r²SCAN gives one N atom replacing one O atom in amorphous In-Ga oxide (In:Ga atomic ratio 2:1) (O site originally coordinated by Ga (1.90 Å) and two In (2.03 and 2.18 Å)) (remark: a learned potential made the glass; not checked against measurements, and a related check on crystals missed; one site in one model) a transition level above valence band (+1/-1) of 1.40 eV. rev-vdW-DF2 gives CH<sub>3</sub>CH(CH<sub>3</sub>)O(a) → CH<sub>3</sub>C(CH<sub>3</sub>)O(a) + H(a) on the Rh(111) facet (remark: not checked against measurements) a reaction energy (each species adsorbed separately) of -0.10 eV. ωB97M-V/SMD//B3LYP-D4 gives the aqueous oxidation of the Si-Si bond of Si(SiH3)2(OH)-SiH3 (a cluster model of silicon) by peracetic acid with HF (3 additional explicit water molecules, 1 M preassociated etchant, stepwise oxidation) (remark: this method missed its lab check) an electronic energy of the reactant complex relative to the separated reactants of -39.3 kJ/mol, an electronic energy of the first transition state relative to the separated reactants (Si-O forms and H transfer) of 26.8 kJ/mol, an electronic energy of the intermediate relative to the separated reactants (adduct) of 14.8 kJ/mol, an electronic energy of the second transition state relative to the separated reactants (Si-O forms, Si-Si breaks and O-O breaks) of 27.6 kJ/mol and an electronic energy of the product complex relative to the separated reactants of -571.1 kJ/mol. B2GP-PLYP-D3(BJ)//ωB97X-D3(BJ) gives gaseous InMe2(hfac) (name: (hexafluoroacetylacetonato)dimethylindium) (remark: not checked against measurements) a vertical ionization energy of 9.57 eV, an adiabatic ionization energy of 8.79 eV, a vertical electron affinity of 0.97 eV, an adiabatic electron affinity of 1.63 eV and an anion vertical detachment energy of 2.15 eV. r2SCAN ΔSCF on r2SCAN+rVV10 geometries predicts that a Cl atom (bonded to B; accepting an H bond from O; one of 2 alike) of intact adsorbed BCl3 on OH-terminated amorphous HfO<sub>2</sub> (6.7 OH nm⁻²) (adsorbed at an areal density of 0.84/nm²) (remark: its lab check passed, but had no case like this; one small patch, and a learned potential made the glass; a bond of the surface opens) has a core-level Cl 2p3/2 binding energy (from the vacuum level of the adsorbate-free surface, calibrated to one measured line) of 203.96 eV. transition-state theory on optB88-vdW//r2SCAN+rVV10 predicts that the reaction Ru(tmm)(CO)3 → Ru(tmm)(CO)2* + CO (Ru(tmm)(CO)3 = tricarbonyl(trimethylenemethane)ruthenium) at a full inhibitor layer of ethanol (bound by EtOH + OH* → C2H5O* + H2O; 4.1 per nm²), less one molecule per cell, on amorphous TiO<sub>2</sub> surface with an OH density of 4.1 nm⁻² (lateral cell area 1.46 nm², under 10 Pa of gas) (remark: not checked against measurements; an unconfirmed saddle; one patch of a glass that a learned potential made; with estimated vibrations) has a log10 of the rate constant of the reaction from the adsorbed state in s⁻¹ (250 °C) of -2.5. ωB97M-V//ωB97X-D3(BJ) gives gaseous NbO(NH2)3 (name: triamidooxoniobium) (remark: not checked against measurements) an anion vertical detachment energy of 1.07 eV. LAK + Boltzmann transport with a constant relaxation time predicts that Heusler Cu<sub>2</sub>ZrIn (r2SCAN-optimized geometry) (remark: the same calculation in r2SCAN missed its lab check on Hall coefficients for a constant mean free path) has an ordinary weak-field Hall coefficient at 295 K (negative if electron-like) of -2.34 ×10⁻¹⁰ m³/C. HSE gives an O vacancy near the amorphous Al<sub>2</sub>O<sub>3</sub>/β-Ga<sub>2</sub>O<sub>3</sub>(-201) interface (3.1 Å into the β-Ga2O3 from interface 2, at a site bonded to 3 Ga) (remark: one site in one model; shallow levels aren't counted) a stable charge with the Fermi level at the VBM of β-Ga2O3 of 2 e and a stable charge with the Fermi level at the CBM of β-Ga2O3 of 0.00 e. BEEF-vdW on rescaled rev-vdW-DF2 geometries gives Mo substituting for one Ru atom at a depth of 2.3 Å in Ru(10-11) (remark: the same calculation in rev-vdW-DF2 missed its lab check on pure metals) a substitution energy (Mo taken from solid Mo, Ru returned to solid Ru) of -0.52 eV and a segregation energy (from the like site 4.4 Å deep, negative if this site is favored) of -0.24 eV. r2SCAN+rVV10 gives a shorted capacitor of wurtzite Al0.67Sc0.33N (0001) between W(110) electrodes (8 cation planes thick, ordered alloy with zigzag chains of the rarer cation, bcc W strained to fit the film, abrupt single-domain model, planes counted from the interface that the polarization points away from) (remark: not checked against measurements) an out-of-plane polar cation-anion offset in cation plane 1 of 0.55 Å, an out-of-plane polar cation-anion offset in cation plane 2 of 0.52 Å, an out-of-plane polar cation-anion offset in cation plane 3 of 0.52 Å, an out-of-plane polar cation-anion offset in cation plane 4 of 0.52 Å, an out-of-plane polar cation-anion offset in cation plane 5 of 0.52 Å and an out-of-plane polar cation-anion offset in cation plane 6 of 0.52 Å. r²SCAN predicts that an O atom (bonded to 2 In and 1 Ga; 3.16 Å from the defect) at interstitial H (charge -1; as H on metal; nearest metals Ga at 1.6 Å, Zn at 3.0 Å, In at 3.0 Å, Zn at 3.1 Å and Ga at 3.2 Å) in amorphous InGaZnO<sub>4</sub> quenched at 270 K/ps (remark: not checked against measurements; a learned potential made the glass; usually not the lowest form at this charge; includes a lasting rearrangement of the glass; without the cell's charged background, about 0.2 eV higher per unit of positive charge; with the core hole its sign may differ) has an initial-state O 1s binding-energy shift (relative to its element's mean in the defect-free film) of 0.05 eV and an initial-state O 1s binding-energy shift (relative to the same atom without the defect) of 0.01 eV. r2SCAN on HSE06 geometries gives carbon-site boron next to a fluorine interstitial defect in 4H-silicon carbide (P6<sub>3</sub>mc, hexagonal) (4H polytype, charge +1, spin 1/2, on the quasi-cubic site of C, about Cs symmetry, nucleus: F with 1 B at 1.43 Å and 1 Si at 1.68 Å, part of the defect, 1.43 Å from the atom with the most spin) (remark: in a test radical the isotropic part was over 25% off the all-electron value) an isotropic ¹⁹F hyperfine coupling a of 233 MHz and an axial ¹⁹F hyperfine coupling b (A∥ = a + 2b) of 69.1 MHz. GGA-PBEsol gives the band of the umbrella of CH3 bonded to Si (12 modes per cell) on α-cristobalite SiO2(101) with 2.4 OSiMe3 and 2.4 OH per nm² (1.6 nm² cell) (remark: not checked against measurements; one of several forms of this termination) an infrared intensity (per cell, field normal to the surface) of 90 km/mol. PBE0-D3(BJ)//ωB97X-D3(BJ) predicts that the gas-phase dissociative ionization e⁻ + WF5(SMe) → WF4(SMe) + F⁺ + 2 e⁻ (remark: not checked against measurements) has a thermochemical threshold energy at 0 K of 21.51 eV. r2SCAN+rVV10 gives the polar Pca2₁ phase of Hf<sub>0.5</sub>Zr<sub>0.5</sub>O<sub>2</sub> with 9.38 cat.% Sr and compensating vacancies on 4.69% of O sites (zero external stress, random alloy modelled by one Zr<sub>15</sub>Hf<sub>14</sub>Sr<sub>3</sub>O<sub>61</sub> SQS) (remark: not checked against measurements) a Hill bulk modulus of 194 GPa and a Hill shear modulus of 83 GPa. scalar-relativistic r2SCAN predicts that a two-atom system of uncharged Ca and Sn in free space (lowest-energy state found, separate α and β spatial orbitals) has an expectation value of S² (0.6 Å apart) of 6.01, an expectation value of S² (0.7 Å apart) of 6.01, an expectation value of S² (0.8 Å apart) of 6.01, an expectation value of S² (0.9 Å apart) of 6.02, an expectation value of S² (1 Å apart) of 2.01 and an expectation value of S² (1.1 Å apart) of 2.01. GGA-PBEsol gives the bcc W(110) / 7 atomic planes of N-terminated rock-salt TiN(111) / fcc Cu(111) junction (stacking sequence from the bottom, 10:9:12 surface-cell match, coherency strain at most 2.2%, relative azimuthal rotation of close-packed rows between neighbours 0° then 29°) (remark: the same calculation in r2SCAN missed its lab check; an idealized interface) a work of adhesion (between the lower W and the TiN) of 5.78 J/m² and a work of adhesion (between the TiN and the upper Cu) of 2.41 J/m². HSE06 on r2SCAN+rVV10 geometries predicts that a Pca2_1 Hf<sub>0.5</sub>Zr<sub>0.5</sub>O<sub>2</sub> (111) slab in vacuum (2 cation layers) (alternating hafnium and zirconium planes, polar c axis, lattice relaxed in the film plane, areas taken as cut, both faces bare and named by the polarization as cut) (remark: not checked against measurements; the film left that phase as it relaxed, and what it became depends on the search; the k-mesh can miss a band edge) has an ionisation energy (polarization's positive face) of 8.14 eV, an ionisation energy (polarization's negative face) of 8.55 eV, an electron affinity (polarization's positive face) of 2.29 eV, an electron affinity (polarization's negative face) of 2.70 eV and a calculated band gap (counting any surface states) of 5.8 eV. r2SCAN+rVV10 predicts that the band of the Si-N stretch of NH2 bonded to Si (mixed with the motion of the slab's own bonds; 3 modes per cell) at the reacting site before the step N-H* + Hf(NMe2)4 → N-Hf(NMe2)3* + HNMe2 on β-Si3N4(0001) with 6.0 NH2 and 6.0 NH per nm² (1.5 nm² cell) (remark: such values missed their lab check in r2SCAN+rVV10) has a harmonic wavenumber of the band's lowest mode of 825 cm-1, a harmonic wavenumber of the band's highest mode of 845 cm-1, a harmonic wavenumber (as seen by a field normal to the surface) of 845 cm-1 and a harmonic wavenumber (as seen by a field parallel to the surface) of 830 cm-1. r2SCAN+rVV10 predicts that wurtzite Al0.75Sc0.25N with Ca on 8.33% of the cation sites and Ti on 8.33% of the cation sites (stress-free, one quasi-random Al28Sc12Ti4Ca4N48 cell, single domain) (remark: not checked against measurements) has an elastic constant C11 of 282 GPa, an elastic constant C12 of 148 GPa, an elastic constant C13 of 128 GPa, an elastic constant C33 of 204 GPa and an elastic constant C44 of 94 GPa. ωB97M-V/SMD//B3LYP-D4 with no outer waters gives Mn(OH)<sub>4</sub>²⁻ (aq) (tetrahedral, sextet) a Wiberg bond order from Mn to hydroxide of 0.28. HSE gives the nitrogen self-interstitial next to the nitrogen self-interstitial in wurtzite gallium nitride (P6<sub>3</sub>mc, hexagonal) (minimum-energy configuration at every charge state) (remark: not checked against measurements) a relaxation volume (charge +1, Fermi level at the valence band top) of 19.6 Å³, a relaxation volume (charge +1, Fermi level at the conduction band bottom) of 25.7 Å³, a slope of the formation energy with tensile biaxial strain in the (001) plane (charge +1, Fermi level at the valence band top) of -586 meV/%, a slope of the formation energy with tensile strain under uniaxial stress along [100] (charge +1, Fermi level at the valence band top, minimum over orientations) of -282 meV/% and a slope of the formation energy with tensile strain under uniaxial stress along [100] (charge +1, Fermi level at the valence band top, maximum over orientations) of -39 meV/%. r2SCAN+rVV10 predicts that a ferroelectric Pca2_1 Hf<sub>0.5</sub>Zr<sub>0.5</sub>O<sub>2</sub>(111) film sandwiched between Ru(0001) electrodes under short-circuit conditions (6 cation planes thick, ordered alloy, at -1% biaxial strain, hcp Ru strained to fit the film, abrupt single-domain model, polarization counted from cubic fluorite) (remark: not checked against measurements) has an out-of-plane zero-field polarization of the structure in the film's middle (counted from cubic fluorite) of 36.7 μC/cm², an electric displacement field in the film's middle of 37.4 μC/cm², an out-of-plane strain in the film's middle (relative to the bulk at the same in-plane lattice) of 0.0 % and a mean out-of-plane polar cation-anion offset in the bulk of 0.18 Å. r²SCAN predicts that tantalum trialuminide (TaAl<sub>3</sub>) (I4/mmm, tetragonal) (D022 structure, in tension along [001], other stresses relaxed) has a true tensile stress (at 1% tensile strain) of 2.80 GPa, a true tensile stress (at 2.5% tensile strain) of 6.78 GPa, a true tensile stress (at 5% tensile strain) of 12.8 GPa, a true tensile stress (at 7.5% tensile strain) of 18.1 GPa, a true tensile stress (at 10% tensile strain) of 22.6 GPa and a true tensile stress (at 12.5% tensile strain) of 26.2 GPa. r2SCAN+rVV10 predicts that the reaction Hf(NMe2)4 → C8H23HfN4* + H* (by C-H scission; Hf(NMe2)4 = tetrakis(dimethylamido)hafnium) at a full inhibitor layer of pivalic acid (bound by tBuCOOH → C5H9O2* + ½ H2; 3.4 per nm²), less one molecule per cell, on bare Cu(111) (1.48 nm² cell) (remark: not checked against measurements; the inhibitors move aside, over an unknown barrier) has a transition-state energy (relative to the separated reactants) of -0.28 eV and an activation barrier (from the adsorbed state) of 1.55 eV. ωB97M-V/SMD//B3LYP-D4 with 12 explicit outer waters predicts that aqueous [Ru(C3H6NO2)(H2O)4]²⁺ (octahedral, doublet, ligand bound by 1 amine N and 1 carboxyl O; ligand, in any protonation state: β-alaninate) has a total intrinsic atomic orbital charge on the outer waters of 0.61 e. ωB97M-V/SMD//B3LYP-D4 predicts that the first intermediate in the aqueous cleavage of the Si-O bond of Si(OH)3-OH by HF with H3PO4 (3 further explicit waters, etchant at 1 mol/L, its parts already together, associative path; at this point: adduct) has a Si-O Wiberg bond order (bond to the leaving group) of 0.66, an intrinsic atomic orbital charge on the central Si of 1.93 e, an intrinsic atomic orbital charge on the leaving O of -0.88 e and a Si-F Wiberg bond order (new bond) of 0.48. LAK on r2SCAN geometries gives an In atom (bonded to 5 O and 1 H; to 6 O without the defect; 2.17 Å from the defect) at interstitial H (charge -1; as H on metal; nearest metals Zn at 1.6 Å, In at 2.2 Å, Ga at 2.2 Å, Ga at 3.3 Å and Zn at 3.6 Å) in amorphous indium gallium zinc oxide with an atomic ratio of In:Ga:Zn = 1:2:1 (remark: such values missed their lab check, which had only other elements; a learned potential made the glass; usually not the lowest form at this charge; includes a lasting rearrangement of the glass) a quadrupole coupling C_Q of ¹¹⁵In of 287 MHz. transition-state theory on optB88-vdW//r2SCAN+rVV10 (no better than guessing on published processes) gives the initial uptake of bis(ethylcyclopentadienyl)ruthenium after the inhibitor benzenethiol (100 Pa; a layer with a one-molecule gap in each cell wherever it stays) on clean Ru(0001) vs. methylated amorphous SiO<sub>2</sub> as a proxy for SiOCH, with Si-CH<sub>3</sub> and OH densities of 2.8 and 1.4 nm⁻² (gas-phase precursor at a pressure of 10 Pa) (remark: r2SCAN+rVV10 missed its lab check on sticking probabilities; first steps on ideal surfaces, not a film's selectivity; one patch of a glass that a learned potential made; the slab may have a lower form; this approach missed its lab check on selectivity; uptake on Ru(0001) may be too high; uptake on SiOCH may be too high) a log10 of the uptake rate on Ru(0001) over that on SiOCH (250 °C) of 14.6 and a log10 of the uptake rate on Ru(0001) over that on SiOCH (350 °C) of 11.9. r2SCAN on r2SCAN+rVV10 geometries gives substitutional Nb on the Ti site at the 180° domain wall lying in the (100) plane of tetragonal PbTiO<sub>3</sub> (epitaxially strained to SrTiO<sub>3</sub> (a and b fixed), charge state q = +1, defect at fractional coordinates (0.5, 0.5, 0.5) of the non-polar parent cell, one defect per 65 Å² of wall) (remark: not checked against measurements; uncorrected for its images' field, which can attract the wall) a binding energy to the wall (positive if they attract) of 0.029 eV and a size of its energy difference between the two domains of 0.000 eV. PBEsol on rescaled r2SCAN geometries gives a free-standing 0.43 nm diameter [111] nanowire of RuSi (Pm-3m) (6 atoms per repeat, as Ru3Si3, 300 K, current along the wire) (remark: not checked against measurements) a ballistic conductance of 2.43 G₀, a ballistic conductance per cross-sectional area of 1.28 ×10¹⁵ S/m², a ratio to the bulk's ballistic conductance per area of 2.81, a ratio to the bulk's conductivity (at the same constant relaxation time) of 1.27 and a share of the ballistic conductance in the majority spin channel of 41 %.